## single adatom of Cu on Ta(110) with one quarter of its top-layer sites taken by Ni
r2SCAN+rVV10 results
remark: not checked against measurements; the program warned about an electronic state; the slab's magnetism may be an artefact; the added element's arrangement is assumed
hopping diffusion barrier in the easiest direction: 0.613 eV
barrier for exchange with a surface atom: 0.700 eV

## H2O(a) → OH(a) + H(a) on the Mo(111) facet
r2SCAN+rVV10//rev-vdW-DF2 results
remark: not checked against measurements
reaction energy (each species adsorbed separately): -1.20 eV

## [CrF(OH)2(H2O)3] in aqueous solution, geometry: octahedral, multiplicity: 4
ωB97M-V/SMD//B3LYP-D4 with no outer waters results
Wiberg bond order from Cr to F: 0.41
lowest Wiberg bond order from Cr to hydroxide: 0.55
highest Wiberg bond order from Cr to hydroxide: 0.61
lowest Wiberg bond order from Cr to water: 0.22
highest Wiberg bond order from Cr to water: 0.29

## H_i in a-In-Ga-Zn-O (In:Ga:Zn = 4:1:1), average of all samples
HISS results
remark: a learned potential made the glass; the activation energy is too high, to judge by measurements
long-range migration barrier from the deepest site (charge +1): 1.58 eV

## OH-terminated a-InGaZnO4 (rearranged) after substitution of Br for 5.2 OH per nm², 1.16 nm² surface cell
r2SCAN+rVV10 results
remark: a rebuilt layer, which a real surface needn't reach; one patch of a glass that a learned potential made
highest occupied level of the slab's upper half (relative to vacuum): -7.26 eV
lowest unoccupied level of the slab's upper half (relative to vacuum): -5.16 eV

## Si2Ti (space group Fddd), off-stoichiometric, +0.2 at.% Si, cell setting with c > b > a
r2SCAN + transition-state theory with r2SCAN vibrations results
remark: this method missed its lab check on diffusion in compounds; leaves out a mechanism that could be faster; a lower path may exist
Arrhenius activation energy at 300 °C of the net-transport (not tracer) diffusivity of Si (along c): 1.66 eV
log10 of the net-transport (not tracer) diffusivity of Si in cm²/s at 100 °C (along c): -25.1
log10 of the net-transport (not tracer) diffusivity of Si in cm²/s at 300 °C (along c): -17.3
log10 of the net-transport (not tracer) diffusivity of Si in cm²/s at 400 °C (along c): -15.1
prefactor of the net-transport (not tracer) diffusivity of Si (along c): 0.002 cm²/s
activation volume of the net-transport (not tracer) diffusivity of Si (along c): 0.30 atomic volumes

## acac adsorbed on Al/Ni-terminated NiAl(110) precovered with 12.8 Al per nm², 0.94 nm² cell, acac: acetylacetonate
r2SCAN+rVV10//rev-vdW-DF2 results
remark: the same calculation in rev-vdW-DF2 missed its lab check on clean surfaces; the surface itself rearranges
formation energy (against CH4(g), H2O(g) and H2(g)): 3.82 eV
change in adsorption energy from the clean surface (positive if weaker): -0.80 eV

## gas-phase dissociative ionization e⁻ + YCl2(SMe) → YCl(SMe)⁺ + Cl + 2 e⁻
r2SCAN-D4//ωB97X-D3(BJ) results
remark: not checked against measurements
thermochemical threshold energy at 0 K: 11.41 eV

## the reaction Rh(CH3)Cl2* → RhCl2* + CH3* on Al/Rh-terminated RhAl(110)
rev-vdW-DF2 results
remark: this method puts whole depositions too far uphill
reaction energy (each species adsorbed separately): -0.29 eV

## SiCH3* dissociation to CH3* and Si* on CoSi(100) with mixed Co/Si termination
rev-vdW-DF2 results
remark: not checked against measurements
reaction energy (each species adsorbed separately): 0.19 eV

## gas-phase dissociative ionization e⁻ + SnMe(NMe2) → SnMe⁺ + NMe2 + 2 e⁻
PBE0-D3(BJ)//ωB97X-D3(BJ) results
remark: not checked against measurements
thermochemical threshold energy at 0 K: 9.39 eV

## near-interface H interstitial in Si3N4/Si(001), amorphous Si3N4 layer, 1.5 Å away from interface 1, bonded to 1 nitrogen when the charge is +1 and to 1 silicon when it is -1
r²SCAN results
remark: one site in one model; the same calculation in HSE06 missed its lab check
transition level above valence band of Si (+1/-1): 0.70 eV

## a 4-atom Pt cluster on bare wurtzite ZnO(10-10), lowest heaped or upright form
r2SCAN+rVV10 results
shortest Pt-Pt distance within the cluster: 2.47 Å
shortest distance to a surface O atom: 2.10 Å
net Bader charge on the cluster: -0.05 e
net Hirshfeld spin moment on the cluster: 1.9 μB
adhesion energy against the free cluster frozen in this shape (positive if bound): 6.55 eV

## AlSb, Be_Al, defect charge -1, conc. 1E20 cm-3, temp. 300 K, relaxation-time approx., w/o free-carrier scattering
r2SCAN + T-matrix and Boltzmann transport results
remark: this method missed its lab check on dopants that give free carriers; the defect's scattering is probably a little low
phonon frequency (below which 50% of the heat is carried): 1.6 THz
phonon mean free path (below which 50% of the heat is carried): 300 nm

## fluorinated anatase TiO2(101) carrying 10.3 F/nm², ligand transfer F* + SiCl4 → Cl* + SiFCl3, which hands Cl to a top Ti atom (originally bonded to 4 O and 2 F), 1.16 nm² surface cell
RPBE//r2SCAN+rVV10 results
remark: r2SCAN+rVV10 missed its lab check on barriers
activation barrier (from the adsorbed state): 1.88 eV
transition-state energy (relative to the separated reactants): 2.13 eV
reverse barrier (from the adsorbed products): 1.98 eV
overall barrier (largest rise from any state to a later one, desorption included): 2.13 eV

## Ge (space group Fd-3m), fully relaxed (111)[-1-12] shear deformation
r²SCAN results
remark: past the first instability in r2SCAN
shortest Ge-Ge distance (among the unstrained crystal's neighbours, at the highest stress): 2.41 Å
longest Ge-Ge distance (among the unstrained crystal's neighbours, at the highest stress): 2.57 Å

## the (-112) twin boundary in β-Ga2O3
r²SCAN results
radius of the largest interstitial hole, to the nearest nucleus: 2.03 Å

## W-doped m-HfO2 (space group P21/c), 6.25% W and 3.12% charge-compensating vacancies on the cation sites, no applied stress, one SQS realization with cell contents Hf29W2O64
HSE06 on r2SCAN+rVV10 geometries results
remark: not checked against measurements
energy relative to the polar Pca21 phase: -69.8 meV per formula unit

## Sn-doped Ru(10-10) (one substitutional dopant, site 3.0 Å below the surface)
rev-vdW-DF2 results
height of Sn above the clean surface's top atoms: -3.01 Å
displacement of Sn from the lattice site: 0.01 Å
distance from Sn to the nearest Ru: 2.72 Å
Bader charge of Sn: 0.65 e
largest displacement of a host atom: 0.11 Å

## C (space group Fd-3m), interstitial H next to interstitial H, charge 0, atom: C with 1 H at 1.02 Å and 3 C at 1.50 Å, 1.0 Å from the defect
r2SCAN ΔSCF results
remark: such values missed their lab check
initial-state part of the C 1s shift (relative to the perfect crystal): -1.50 eV
final-state (screening) part of the C 1s shift (relative to the perfect crystal): 0.09 eV

## amorphous In-Ga-Zn-O (In:Ga:Zn = 2:1:2), In atom (bonded to 5 O; 2.54 Å from the defect) at an O vacancy (charge +2; the missing O was bonded to 3 In; nearest metals In at 2.5 Å, In at 2.5 Å, In at 2.5 Å, In at 3.3 Å and Zn at 3.4 Å)
r²SCAN results
remark: not checked against measurements; a learned potential made the glass; includes a lasting rearrangement of the glass; without the cell's charged background, about 0.2 eV higher per unit of positive charge; with the core hole its sign may differ
initial-state In 1s binding-energy shift (relative to its element's mean in the defect-free film): 0.35 eV
initial-state In 1s binding-energy shift (relative to the same atom without the defect): 0.31 eV

## amorphous In-Ga-Zn-O (In:Ga:Zn = 3:1:2), O atom (bonded to 3 In and 1 Zn; 3.63 Å from the defect) at an O vacancy holding one H (charge +1; as H on metal; the missing O was bonded to 1 In and 3 Zn; nearest metals Zn at 2.0 Å, In at 2.1 Å, Zn at 2.4 Å, Zn at 2.5 Å and Zn at 3.4 Å)
HSE06 on r2SCAN geometries results
remark: such values missed their lab check; a learned potential made the glass
quadrupole coupling C_Q of ¹⁷O: 1.28 MHz

## CH4* → CH3* + H* on the Si-terminated tetragonal MoSi2(112) surface
harmonic transition-state theory on r2SCAN+rVV10//rev-vdW-DF2 results
remark: the same calculation in rev-vdW-DF2 missed its lab check on barriers
log10 of the forward rate constant in s⁻¹ (200 °C): -3.4
log10 of the forward rate constant in s⁻¹ (300 °C): -1.0
log10 of the forward rate constant in s⁻¹ (400 °C): 0.6
log10 of the backward rate constant in s⁻¹ (300 °C, per site at unit coverages): -7.0
log10 of the reaction probability per collision from the gas (300 °C): -12.3

## the transition state in the aqueous oxidation of the Si-H bond of Si(GeH3)(SiH3)2-H (a cluster model of SiGe) by peracetic acid, 3 further explicit waters, etchant at 1 mol/L, one-step oxidation; at this point: Si-O forms, H-O forms, Si-H breaks, O-O breaks and 2 H transfers
ωB97M-V/SMD//B3LYP-D4 results
remark: probably too high, as this functional overestimates saddles with a long O-O bond
Si-H Wiberg bond order (bond to the leaving group): 0.63
intrinsic atomic orbital charge on the central Si: 0.08 e
intrinsic atomic orbital charge on the leaving H: 0.02 e
Si-O Wiberg bond order (forming bond): 0.12